First-principles data

[HSE06 on r2SCAN geometries] Re-doped InGaZnO4 (R3m, 11.1% of Zn sites substituted, 1.4×10²¹ cm⁻³), Ga/Zn layered crystal (distinct Ga and Zn layers), neutral dopant superlattice, pristine r2SCAN lattice constants, dopant site symmetry 1, without spin-orbit coupling (remark: not checked against measurements; another form is close in energy, and other methods may prefer it): calculated average energy of the lowest in-gap majority-spin Re d state, referenced to the valence band maximum = 1.23 eV, calculated bottom of the lowest majority-spin Re d level in the gap (above the valence band edge) = 1.23 eV, calculated top of the lowest majority-spin Re-d gap state relative to the VBM = 1.24 eV, occupation of the lowest majority-spin Re d level in the band gap = 100 %, share on Re of the lowest majority-spin Re d level in the gap = 69 %